Compound; Symmetry; System; Theory; Remark; Theoretical VBM–CBM gap [eV]
RhPt (10-10) surface; #166; 4.7 Å film; r2SCAN meta-GGA; -; 0.00
YInN2 (001) surface; #141; 4.6 Å film; HSE06 hybrid DFT; doubtful: the step to a band edge, which was taken from another method's bands, may not hold here; 0.35
WMo2Si6; #21; -; HSE06 hybrid DFT; -; 0.41
4H-Ge; P63/mmc; (0001) surface, 13.4 Å film, hydrogen-capped; DFT (PBE); doubtful: the gap is so narrow that the bands may be crossed or inverted; 0.13
Ge2ZrTiO8; #21; -; DFT (PBEsol); -; 2.87
KLaSiCO6; Pmn21; -; r2SCAN meta-GGA; -; 4.42
Li2AgPd; Fm-3m; -; DFT-LDA; -; 0.00
ordered Sn0.5Ge0.5Se; #11; 2D sheet, 1 layer; HSE06@PBE; -; 1.25